Crystal	System	Theory	Remark	Result
bcc Mo(110) / Rh2Si-terminated MnP-type RhSi(101) junction	stacking from bottom to top, 8:2 coincidence cell, strain ≤ 2.7%, close-packed rows rotated by 4° from one crystal to the next	DFT (PBEsol)	the same calculation in r2SCAN missed its lab check; an idealized interface	W$_{ad}$ of the Mo/RhSi interface with Mo below 4.18 J/m^2
fcc Rh(111) / Si-terminated fluorite CoSi2(111) junction	stacking from bottom to top, 13:7 coincidence cell, strain ≤ 1.3%, close-packed rows rotated by 5° from one crystal to the next	DFT (r2SCAN)	this method missed its lab check; an idealized interface; it has moments that may be an artifact	W$_{ad}$ of the Rh/CoSi$_2$ interface with Rh below 4.02 J/m^2
bcc–hcp heterophase boundary joining Ta(110) to Ru(0001)	minimum-energy structure of 3 small models, bottom layer first, surface-cell ratio 9:11, strain ≤ 0.1%, close-packed rows misoriented by 5°, random exchange of about 25 at.% between the two interface planes	DFT (r2SCAN)	this method missed its lab check; the mixing is imposed, and needn't be stable	adhesion energy of Ru on Ta, including the unmixing energy 5.88 J/m^2
coincidence interface of Al-terminated θ-CuAl2(001) with O-terminated α-quartz SiO2(0001)	periodic interface cell with 3:5 surface cells, 15° between the lattices, SiO$_2$ strain 3.5% × -0.4%	RPBE	the same calculation in r2SCAN missed its lab check; an idealized interface; the partner is strained, as a thick film wouldn't be; a lower structure may exist; the partner has distorted; the bare oxygen-rich face may have a lower form	W$_{ad}$ 4.71 J/m^2; work of separation with each face keeping its interfacial atoms 4.71 J/m^2
the N-terminated rock-salt TaN(111) / hcp Ru(0001) junction	listed from the bottom up, matched at 3:4 surface cells, strained by up to 0.2%, each crystal's close-packed rows turned from the last one's by 30°	RPBE	the same calculation in r2SCAN missed its lab check; an idealized interface	work of adhesion (WoA) at the bottom TaN/top Ru interface 1.09 J/m^2
Mo(110)/Ir(111) bcc/fcc interface	stacking from bottom to top, 14:15 coincidence cell, strain ≤ 1.1%, close-packed rows rotated by 11° from one crystal to the next	DFT (PBEsol)	the same calculation in r2SCAN missed its lab check; an idealized interface	work of adhesion of Ir on Mo 5.44 J/m^2
the fcc Ir(111) / Mo-terminated A15 Mo3Al(001) junction	listed from the bottom up, matched at 15:4 surface cells, strained by up to 1.5%, each crystal's close-packed rows turned from the last one's by 14°	RPBE	the same calculation in r2SCAN missed its lab check; an idealized interface	W$_{ad}$ of the Ir/Mo$_3$Al interface with Ir below 4.49 J/m^2
the L12 Al3Sc(111) / 7 atomic planes of Ta-terminated rock-salt TaN(111) / L12 Al3Sc(111) junction	listed from the bottom up, matched at 4:13:4 surface cells, strained by up to 2.1%, each crystal's close-packed rows turned from the last one's by 14° then 14°, the two leads twinned	RPBE	the same calculation in r2SCAN missed its lab check; an idealized interface	work of adhesion of the top Al$_3$Sc on TaN 3.07 J/m^2
fcc Cu(111) / 4 atomic planes of CsCl-type NiAl(110) / fcc Cu(111) junction	layers named in order from the bottom, domain matching 16:8:16 in surface cells, strain within 3.3%, close-packed rows offset in azimuth by 10° then 10° relative to the preceding layer, two leads crystallographically aligned	RPBE	the same calculation in r2SCAN missed its lab check; an idealized interface	work of adhesion W$_{ad}$ of the interface between NiAl and the top Cu layer 2.09 J/m^2
Ru(0001) under a methylated silica monolayer that faces it with 4 methyl groups per Si8O12 cell	mimicking a low-k dielectric surface	RPBE+D4	not checked against measurements; an idealized interface	W$_{ad}$ 0.204 J/m^2
the coincidence interface of IrAl(110) with O-terminated α-quartz SiO2(0001)	matched at 10:6 surface cells, rotated by 0°, SiO2 strained by 1.4% and -0.6%	r2SCAN+rVV10	the same calculation in r2SCAN missed its lab check; an idealized interface; a lower structure may exist; the partner has distorted; the bare oxygen-rich face may have a lower form	W$_{ad}$ 5.55 J/m^2; work of separation with each face keeping its interfacial atoms 6.69 J/m^2
the Al-terminated θ-CuAl2(110) / 1 atomic plane of rock-salt TiN(001) / Al-terminated θ-CuAl2(110) junction	listed from the bottom up, matched at 5:12:5 surface cells, strained by up to 2.8%, each crystal's close-packed rows turned from the last one's by 16° then 16°	DFT (PBEsol)	the same calculation in r2SCAN missed its lab check; an idealized interface	work of adhesion of the top CuAl$_2$ on TiN 1.49 J/m^2
the Si-terminated fluorite CoSi2(111) / MnP-type NiSi(010) junction	listed from the bottom up, matched at 9:4 surface cells, strained by up to 2.3%, each crystal's close-packed rows turned from the last one's by 14°	DFT (PBEsol)	the same calculation in r2SCAN missed its lab check; an idealized interface	work of adhesion between CoSi$_2$ (bottom) and NiSi (top) 2.72 J/m^2
fcc Cu(111)/MnP-type PtSi(010) interface	stacking from bottom to top, 24:4 coincidence cell, strain ≤ 1.2%, close-packed rows rotated by 8° from one crystal to the next	DFT (PBEsol)	the same calculation in r2SCAN missed its lab check; an idealized interface	W$_{ad}$ of the Cu/PtSi interface with Cu below 2.68 J/m^2
the fcc Rh(111) / 1 atomic plane of hcp Ru(0001) / fcc Rh(111) junction	listed from the bottom up, strained by up to 0.4%, close-packed rows parallel, the two leads twinned	DFT (r2SCAN)	this method missed its lab check; an idealized interface; it has moments that may be an artifact	Ru/upper Rh interface work of adhesion 5.19 J/m^2
the coincidence interface of Cu(111) with Al-terminated α-Al2O3(0001)	matched at 13:4 surface cells, rotated by 13.9°, Al2O3 strained by -4.2% and -4.2%	RPBE	the same calculation in r2SCAN missed its lab check; an idealized interface; the partner is strained, as a thick film wouldn't be	W$_{ad}$ 0.36 J/m^2; work of separation with each face keeping its interfacial atoms 0.84 J/m^2
the coincidence interface of Si-terminated NiSi2(111) with Si-terminated 3C-SiC(111)	matched at 9:13 surface cells, rotated by 13.9°, SiC strained by 2.9% and 2.9%	RPBE	the same calculation in r2SCAN missed its lab check; an idealized interface; its electronic or magnetic state is unsure	W$_{ad}$ 2.23 J/m^2; work of separation with each face keeping its interfacial atoms 2.23 J/m^2
coincidence interface of Si-terminated CoSi2(111) with Ru(0001)	domain matching at 7:13 surface unit cells, 5.2° twist, Ru carrying strains of 2% and 2%	DFT (r2SCAN)	this method missed its lab check; an idealized interface	W$_{ad}$ 3.85 J/m^2
fcc Rh(111)/Ta-terminated rocksalt TaN(111)/fcc Rh(111) heterostructure with a TaN thickness of 3 atomic planes	bottom-to-top order, 4:3:4 commensurate interface supercell (surface cells per layer), max. strain 0.1%, layer-to-layer twist of close-packed rows 30°, then 30°, top electrode twinned with respect to the bottom one	DFT (PBEsol)	the same calculation in r2SCAN missed its lab check; an idealized interface	work of adhesion W$_{ad}$ of the interface between TaN and the top Rh layer 6.14 J/m^2
C40 VSi2(0001) / 7 atomic planes of N-terminated rock-salt TiN(111) / C40 VSi2(0001) junction	layers given from bottom to top, coincidence supercell of 3:7:3 surface cells, strain ≤ 0.6%, close-packed directions rotated by 18° then 18° from one crystal to the next	RPBE	the same calculation in r2SCAN missed its lab check; an idealized interface; a lower structure may exist	work of adhesion of the top VSi$_2$ on TiN 2.06 J/m^2
coincidence interface of Rh(111) with Si-terminated 3C-SiC(111)	periodic interface cell with 4:3 surface cells, 30° between the lattices, SiC strain 0.7% × 0.7%	r2SCAN+rVV10	the same calculation in r2SCAN missed its lab check; an idealized interface; its electronic or magnetic state is unsure	W$_{ad}$ 4.98 J/m^2
the fcc Ir(111) / 3 atomic planes of N-terminated rock-salt TiN(111) / fcc Ir(111) junction	listed from the bottom up, matched at 16:13:16 surface cells, strained by up to 0.5%, each crystal's close-packed rows turned from the last one's by 14° then 14°, the two leads aligned	RPBE	the same calculation in r2SCAN missed its lab check; an idealized interface	work of adhesion W$_{ad}$ of the interface between TiN and the top Ir layer 1.76 J/m^2
Ti-terminated rock-salt TiN(111) / hcp Ru(0001) junction	stacking from bottom to top, 7:9 coincidence cell, strain ≤ 1.2%, close-packed rows rotated by 19° from one crystal to the next	DFT (PBEsol)	the same calculation in r2SCAN missed its lab check; an idealized interface	work of adhesion (WoA) at the bottom TiN/top Ru interface 5.33 J/m^2
FCC Cu (111)/BCC Nb (110) (4 atomic layers)/FCC Cu (111) stack	layers named in order from the bottom, domain matching 14:10:14 in surface cells, strain within 2.1%, close-packed rows offset in azimuth by 9° then 9° relative to the preceding layer, two leads crystallographically aligned	RPBE	the same calculation in r2SCAN missed its lab check; an idealized interface	Nb/upper Cu interface work of adhesion 2.53 J/m^2
bcc W(110) / 1 atomic plane of rock-salt TiN(001) / bcc W(110) junction	layers given from bottom to top, coincidence supercell of 15:12:15 surface cells, strain ≤ 2.2%, close-packed directions rotated by 8° then 8° from one crystal to the next	DFT (PBEsol)	the same calculation in r2SCAN missed its lab check; an idealized interface; a layer is distorted or partly rebuilt; a lower structure may exist	work of adhesion W$_{ad}$ of the interface between TiN and the top W layer 4.56 J/m^2
coincidence interface of Rh(111) with Ti(0001)	domain matching at 16:13 surface unit cells, 13.9° twist, Ti carrying strains of 1.6% and 1.6%	r2SCAN+rVV10	the same calculation in r2SCAN missed its lab check; an idealized interface	W$_{ad}$ 6.04 J/m^2
Cu(111) under a methylated silica monolayer that faces it with 4 hydroxyl groups per Si8O12 cell	a model of a low-k dielectric	RPBE+D4	not checked against measurements; an idealized interface; its dispersion energy is unsure	W$_{ad}$ 0.362 J/m^2
FCC Rh (111)/BCC Mo (110) (2 atomic layers)/FCC Rh (111) stack	bottom-to-top order, 6:5:6 commensurate interface supercell (surface cells per layer), max. strain 3%, layer-to-layer twist of close-packed rows 19°, then 19°, top electrode twinned with respect to the bottom one	DFT (PBEsol)	the same calculation in r2SCAN missed its lab check; an idealized interface	Mo/upper Rh interface work of adhesion 5.00 J/m^2
the fcc Cu(111) / D022 Al3Hf(112) junction	listed from the bottom up, matched at 15:3 surface cells, strained by up to 3%, each crystal's close-packed rows turned from the last one's by 11°	RPBE	the same calculation in r2SCAN missed its lab check; an idealized interface	W$_{ad}$ of the Cu/Al$_3$Hf interface with Cu below 2.20 J/m^2
bcc Mo(110) / 1 atomic plane of hcp Ru(0001) / bcc Mo(110) junction	layers given from bottom to top, coincidence supercell of 14:15:14 surface cells, strain ≤ 1.8%, close-packed directions rotated by 11° then 11° from one crystal to the next	DFT (PBEsol)	the same calculation in r2SCAN missed its lab check; an idealized interface; a layer is distorted or partly rebuilt	Ru/upper Mo interface work of adhesion 5.22 J/m^2
the rock-salt ZrN(001) / bcc Mo(110) junction	listed from the bottom up, matched at 4:6 surface cells, strained by up to 1.5%, each crystal's close-packed rows turned from the last one's by 11°	DFT (r2SCAN)	this method missed its lab check; an idealized interface	work of adhesion (WoA) at the bottom ZrN/top Mo interface 2.43 J/m^2
the bcc Mo(110) / L12 Al3Lu(111) junction	listed from the bottom up, matched at 18:4 surface cells, strained by up to 2.3%, close-packed rows parallel	RPBE	the same calculation in r2SCAN missed its lab check; an idealized interface	W$_{ad}$ of the Mo/Al$_3$Lu interface with Mo below 3.16 J/m^2